Compound  Space group  System  Theory  Remark  Result
barium rhodium antimonide BaRh2Sb  R-3m, no. 166  -  r2SCAN  -  density of states within about 0.2 eV of the Fermi level 0.403 states/eV per atom; mean Fermi velocity 4.308 10⁵ m/s; Drude plasma energy (mean over directions) 3.497 eV; Drude plasma energy (in the basal plane) 4.153 eV; Drude plasma energy (along c) 1.478 eV; resistivity times mean free path, ρλ (mean over directions) 22.83 10⁻¹⁶ Ω m²
TiCr2  Fd-3m  +3.38% shear strain between [001] and [110]  PET-OMat-S (machine-learned potential)  -  lowest optical phonon at the zone centre (negative if imaginary) 225.2 cm⁻¹
Al4Se3S3  Cm, no. 8  -1% uniaxial strain along [001]  r2SCAN+D4  -  theoretical band gap 1.9 eV
La-Ag-Cu compound La2AgCu3  Pmm2, no. 25  -  PBEsol  -  lowest optical phonon at the zone centre (negative if imaginary) 65.34 cm⁻¹; electron-phonon coupling constant λ 0.451; electrons' mean free path at 300 K 5.547 nm
cesium sodium lithium telluride Cs2NaLiTe2  P-4m2, no. 115  -  WC  -  formation energy -1.0 eV per atom
Cd-Ag compound CdAg3  P-6m2, no. 187  -  r2SCAN  -  resistivity at 300 K 4 μΩ cm
potassium lead mercury chloride K2PbHgCl6  R3, no. 146  -  PBEsol  -  mean electronic relative permittivity 3.960; long-wavelength refractive index (mean over directions) 1.990
Hf-Al compound Hf2Al  P-62m, no. 189  -  SOGGA  -  volume 20 Å³ per atom
Co3PtN  Pm-3m  -  PBEsol  -  elastic constant C44 100.3 GPa; largest spin moment on one atom 1.467 μB; Poisson's ratio (Hill average) 0.309; longitudinal speed of sound in a polycrystal 5.888 km/s; transverse speed of sound in a polycrystal 3.096 km/s; elastic Debye temperature 470.1 K
Ta3NbAs4O4  P1, no. 1  -  BEEF-vdW  -  density of states within about 0.4 eV of the Fermi level 0.401 states/eV per atom
Rh-Pt compound RhPt  I41/amd, no. 141  -  HISS  -  volume 14 Å³ per atom
Sc-Ni-Zn compound Sc3Ni2Zn  P4/mmm, no. 123  +2.4% biaxial strain in the (100) plane, other dimensions held  HSE06  without LO-TO splitting  highest zone-center phonon frequency 253 cm⁻¹
cesium potassium titanium telluride Cs2K2TiTe4  C222, no. 21  -  PBEsol  -  mean electronic relative permittivity 3.611; long-wavelength refractive index (mean over directions) 1.900
SrRh3Ga2  P6/mmm  -  r2SCAN  without LO-TO splitting  highest zone-center phonon frequency 274 cm⁻¹
Ti2Mo2C3  C2/m  +2.25% biaxial strain in the (001) plane  HSE06  without LO-TO splitting  highest zone-center phonon frequency 741 cm⁻¹
La-Co-Rh compound LaCoRh  Imma, no. 74  -  PET-OMat-S (machine-learned potential)  not the ground state  formation energy -0.4 eV per atom
Ga2SbSe4  I4/m, no. 87  -  PET-OMAD-S (machine-learned potential)  -  formation energy -0.4 eV per atom
VGe2  I4/mmm  -  LDA  -  lowest optical phonon at the zone centre (negative if imaginary) 174.2 cm⁻¹
CsKSeF6  P312  -  PBEsol  -  mean electron effective mass 2.42 electron masses
InGaSTe2  Cc, no. 9  -1.5% biaxial strain in the (001) plane  GW (G0W0 from HSE06)  -  theoretical band gap 2.5 eV
CsRbHCl  R3m, no. 160  -  DD-PBE0+SOC  -  theoretical band gap 6.0 eV
Mo-Cu-Al compound MoCuAl4  R-3m, no. 166  -  PET-MAD-S 1.6 (machine-learned potential)  -  elastic constant C44 85.59 GPa; Poisson's ratio (Hill average) 0.383; longitudinal speed of sound in a polycrystal 5.587 km/s; transverse speed of sound in a polycrystal 2.429 km/s; elastic Debye temperature 318.9 K
lithium hafnium rhodium silicide LiHfRhSi  F-43m, no. 216  -  PET-OMAD-S (machine-learned potential)  -  shear modulus (Hill average) 61.91 GPa; Young's modulus (Hill average) 163.6 GPa; elastic constant C11 199.7 GPa; elastic constant C12 129.3 GPa; elastic constant C44 90.35 GPa; Poisson's ratio (Hill average) 0.322
CaH4S2Br2  C2/m, no. 12  -  PBEsol  -  lowest optical phonon at the zone centre (negative if imaginary) -205.0 cm⁻¹; mean electronic relative permittivity 3.200; long-wavelength refractive index (mean over directions) 1.789
Pd2ZnAl  P4/mmm  -  LDA  -  theoretical band gap 0.0 eV
pyrite-type SnN2  -  -  PBEsol  -  formation energy 0.3 eV per atom
RbCu3OSe  P3m1, no. 156  -  HSE06  without LO-TO splitting  highest zone-center phonon frequency 549 cm⁻¹
cubic BaNbO3  -  -  PBEsol+DMFT  -  largest lasting moment of a d shell in the paramagnet 0.188 μB; largest instantaneous moment of a d shell 1.487 μB; mass enhancement of the quasiparticles 1.239
tantalum germanide TaGe2  P6422, no. 181  on the lattice of TaSi2  PBEsol  -  mean distance to the nearest neighbour 2.573 Å; mean distance from the Ge site to its 14 nearest neighbours 2.838 Å
Pd-Ag compound Pd2Ag3  C2/m, no. 12  -  SOGGA  -  formation energy 0.0 eV per atom
Ti6Cd2Cu  Fmmm  +2.25% uniaxial strain along [010]  r2SCAN  -  lattice constant a 3.925 Å; lattice constant b 12.22 Å; lattice constant c 12.91 Å; density 6.176 g/cm³; mean distance to the nearest neighbour 2.771 Å; shortest distance from Cu to its first shell of neighbours 2.761 Å
Mg-Cu-Al compound MgCu4Al  F-43m, no. 216  -  PBEsol  -  theoretical band gap 0.0 eV